1. amorphous form of InGaZnO4, In atom (bonded to 5 O; 3.73 Å from the defect) at interstitial H (charge -1; as H on metal; nearest metals In at 1.8 Å, Zn at 2.0 Å, In at 2.2 Å, In at 2.7 Å and Zn at 2.8 Å): DFT (r2SCAN) (remark: not checked against measurements; a learned potential made the glass; usually not the lowest form at this charge; without the cell's charged background, about 0.2 eV higher per unit of positive charge; with the core hole its sign may differ) ΔE_B(In 1s, initial state) with respect to the pristine-film In average -0.27 eV, initial-state ΔBE(In 1s) vs. the same atom without the defect -0.04 eV